{"compound": "β-BiKP2Se6", "system": "T = 300 K", "method": "r²SCAN+rVV10", "κ_lat [W/m·K]": 0.37, "phonon thermal conductivity of the isotopically pure crystal [W/m·K]": 0.38, "lattice thermal conductivity including grain-boundary scattering (100 nm grains) [W/m·K]": 0.32, "phonon thermal diffusivity Dph [mm²/s]": 0.27, "volumetric specific heat at constant volume [MJ/(m³ K)]": 1.41, "anharmonic phonon linewidth as a percentage of phonon frequency (weighted by heat capacity)": 4.4}
{"compound": "Ti3Na2Cl8", "space_group": "C2/m, no. 12", "system": "T = 300 K", "method": "r²SCAN+U", "κ_lat [W/m·K]": 1.7, "phonon thermal conductivity of the isotopically pure crystal [W/m·K]": 1.7, "lattice thermal conductivity including grain-boundary scattering (100 nm grains) [W/m·K]": 1.4, "phonon thermal diffusivity Dph [mm²/s]": 1.1, "volumetric specific heat at constant volume [MJ/(m³ K)]": 1.59, "anharmonic phonon linewidth as a percentage of phonon frequency (weighted by heat capacity)": 3.2}